DFT results

Crystal & Symmetry & Case & Method & Remark & Result \\
\hline
Ac₂Pd₅Au & P4/mmm & (112) slab & r2SCAN & on (112), nearest to Ac and Pd & H₂O dissociation barrier relative to the adsorbed molecule at the r2SCAN level 0.51 eV; transition-state energy E_TS for dissociative adsorption of H₂O (r²SCAN) -0.45 eV \\
Sn9As6OS2 & Cm & (132) surface & r2SCAN & on the Sn5As2S2 side of (132), O next to Sn, H to O & H₂O dissociation barrier relative to the adsorbed molecule at the r2SCAN level 0.17 eV; transition-state energy E_TS for dissociative adsorption of H₂O (r²SCAN) -0.24 eV; r2SCAN dissociative adsorption energy of H₂O (adjacent fragments) -0.50 eV \\
GaVO₂ & R3̄m & (0001) slab & r2SCAN & on (0001), next to Ga & H₂O dissociation barrier relative to the adsorbed molecule at the r2SCAN level 0.77 eV; ΔE‡_diss from H₂O(g) (r²SCAN) 0.34 eV; r2SCAN dissociative adsorption energy of H₂O (adjacent fragments) -0.86 eV; transition-state energy E_TS for dissociative adsorption of H₂O (r²SCAN) 0.34 eV \\
ScNiB₃ & Cmcm & (010) slab & r2SCAN & on (010), O next to Ni, H to B & H₂O dissociation barrier relative to the adsorbed molecule at the r2SCAN level 0.91 eV; ΔE‡_diss from H₂O(g) (r²SCAN) 0.22 eV; r2SCAN dissociative adsorption energy of H₂O (adjacent fragments) -0.46 eV; transition-state energy E_TS for dissociative adsorption of H₂O (r²SCAN) 0.22 eV \\